First-principles data

Nd3NbO7 [Pnma]
functional: r2SCAN meta-GGA
mh* (∥ c): 1.6 m_e
b-axis hole mass mh,b: 2.2 m_e
hole effective mass along the a axis: 8.7 m_e

LuAgSe₂ [P3̄m1]
functional: r2SCAN meta-GGA
hole eff. mass (ab plane): 0.35 m_e
mh* (∥ c): 0.67 m_e

K₂MoBrCl₆ [P1]
functional: r²SCAN+U+rVV10
hole effective mass mh* at 21° to the [101̄] axis: 1.4 m_e
hole effective mass mh* at 11° to the [101] axis: 2.8 m_e
hole mass 10° off the (010) normal: 12 m_e

CsAg₂InCl₆ [R3]
functional: r²SCAN+rVV10
hole eff. mass (ab plane): 3.8 m_e
mh* (∥ c): 1.7 m_e

C₇H₁₃N₃O₃ [P1̄]
functional: r²SCAN+rVV10
hole effective mass mh* at 14° to the [111] axis: 8.1 m_e
hole effective mass mh* at 12° to the [101̄] axis: 25 m_e

Cs₃Pr₂ErTe₆ [C2/m]
functional: r²SCAN+rVV10
hole effective mass along the a axis: 0.40 m_e
b-axis hole mass mh,b: 0.40 m_e
effective mass of holes along c*: 2.6 m_e

CuMgScS₃ [P2₁/m]
functional: r2SCAN meta-GGA
b-axis hole mass mh,b: 0.33 m_e
hole band mass in a direction inclined at 3° to [100]: 3.2 m_e
hole effective mass at 3° from the normal to the ab plane: 47 m_e

SrYMnSe₄ [P2₁/m]
functional: r²SCAN+rVV10
b-axis hole mass mh,b: 0.12 m_e
hole effective mass at 22° from the normal to the bc plane: 7.0 m_e
hole effective mass mh* at 10° to the [101̄] axis: 27 m_e

BiCuSnSe₃ [P2₁/m]
functional: r²SCAN+rVV10
b-axis hole mass mh,b: 0.15 m_e
hole effective mass at 3° from the normal to the bc plane: 0.93 m_e
effective mass of holes at 3° to the c-axis: 3.6 m_e

Cs₂TiSeS₂ [Cmcm]
functional: r²SCAN+rVV10
mh* (∥ c): 0.33 m_e
b-axis hole mass mh,b: 2.5 m_e
hole effective mass along the a axis: 26 m_e

TlScSnS₃ [Cmcm]
functional: r²SCAN+rVV10
mh* (∥ c): 0.39 m_e
hole effective mass along the a axis: 2.4 m_e
b-axis hole mass mh,b: 3.3 m_e

manganese(II) metasilicate garnet
functional: r²SCAN+U
hole eff. mass (ab plane): 38 m_e
mh* (∥ c): 47 m_e